Rb2Na4Fe2O5 [P42/mnm]
functional: PBE+U
formation energy: -1.5 eV per atom

wurtzite InN [P63mc]
functional: B3LYP
calculated minimum direct energy gap: 1.001 eV
observed: band gap 0.7 eV (approximate)